Computed values

compound; system; functional; remark; result
cation–anion codoped Pca2₁ Hf0.5Zr0.5O2 (Al on 6.25% of cation sites, F on 3.12% of anion sites); stress-free, one quasi-random Hf15Zr15Al2O62F2 cell, uniform polarization reversal with the polar and spacer layers swapping roles; r²SCAN+rVV10; another path to the same state is lower; "cell volume per cation at the saddle point 35.18 Å^3; calculated bandgap (at the transition state) 4.97 eV"
Be+Ti co-substituted rocksalt GaN (cation-site fractions: 12.5% Be, 12.5% Ti); stress-free, one quasi-random Ga36Be6Ti6N48 cell; r²SCAN+rVV10; -; volume per cation 18.65 Å^3
polar orthorhombic (Pca21) ZrO2 with In on 6.25% of the cation sites and compensating vacancies on 1.56% of the O sites; (001) film at +2% biaxial strain, one quasi-random Zr30In2O63 cell, lowest unconstrained path found for polarization reversal in 32 formula units; r²SCAN+rVV10; the saddle is unconfirmed; "cell volume per cation at the saddle point 35.28 Å^3; calculated bandgap (at the transition state) 3.78 eV"
Al0.67Sc0.33N in the wurtzite structure with 4.17% C and 4.17% O anion substitution; stress-free, one quasi-random Al32Sc16C2N44O2 cell, lowest unconstrained path found for polarization reversal in 48 formula units; r²SCAN+rVV10; -; "cell volume per cation at the saddle point 23.19 Å^3; c/a ratio at the saddle point 1.489; calculated bandgap (at the transition state) 2.41 eV"
w-BeO:Mg with Mg at 4.17% of cation sites; stress-free, one quasi-random Be46Mg2O48 cell, lowest unconstrained path found for polarization reversal in 48 formula units; r²SCAN+rVV10; -; "cell volume per cation at the saddle point 14.31 Å^3; c/a ratio at the saddle point 1.655; calculated bandgap (at the transition state) 7.65 eV"
polar orthorhombic ZrO2 (space group 29) with a cation-site Ce fraction of 6.25%; clamped to the polar phase's (001) plane at +3% biaxial strain, in its own lowest orientation, one quasi-random Zr30Ce2O64 cell; r²SCAN+rVV10; -; "volume per cation 35.65 Å^3; average in-plane normal stress, (σ_1 + σ_2)/2, tension positive 8.5 GPa"
layered hexagonal (held flat) GaN with Ca on 16.7% of the cation sites and Sn on 16.7% of the cation sites; stress-free, one quasi-random Ga32Ca8Sn8N48 cell; r²SCAN+rVV10; -; "volume per cation 24.79 Å^3; c/a ratio 1.348"
polar orthorhombic (Pca21) Hf0.5Zr0.5O2 with Zn on 3.12% of the cation sites and compensating vacancies on 1.56% of the O sites; clamped to the polar phase's (001) plane at +2% biaxial strain, in its own lowest orientation, one quasi-random Zr16Hf15ZnO63 cell; r²SCAN+rVV10; -; "volume per cation 34.24 Å^3; average in-plane normal stress, (σ_1 + σ_2)/2, tension positive 5.7 GPa"
polar orthorhombic (Pca21) ZrO2 with Be on 3.12% of the cation sites and compensating vacancies on 1.56% of the O sites; (111) film at +2% biaxial strain, one quasi-random Zr31BeO63 cell, uniform polarization reversal through the tetragonal structure; r²SCAN+rVV10; -; "cell volume per cation at the saddle point 34.53 Å^3; calculated bandgap (at the transition state) 4.34 eV"
polar orthorhombic (Pca21) HfO2 with Sc on 6.25% of the cation sites and compensating vacancies on 1.56% of the O sites; (111) film at -1% biaxial strain, one quasi-random Hf30Sc2O63 cell, uniform polarization reversal through the tetragonal structure; r²SCAN+rVV10; -; "cell volume per cation at the saddle point 32.81 Å^3; calculated bandgap (at the transition state) 4.47 eV"
antipolar orthorhombic HfO2 (Pbca) with 12.5 cat.% Gd, 6.25 cat.% Si and charge-compensating oxygen vacancies (3.12% of O sites); stress-free, one quasi-random Hf26Gd4Si2O62 cell; r²SCAN+rVV10; -; volume per cation 33.60 Å^3